{"compound": "Si(100)-(2×1), with one NH2 and one H on each dimer, and every NH2 on the same side of the row", "system": "band of the bend of SiH bonded to three Si (8 modes per cell), 1.2 nm² cell", "method": "rev-vdW-DF2", "remark": "not checked against measurements", "integrated IR absorption intensity per cell, polarised along the surface normal [km/mol]": 1.4}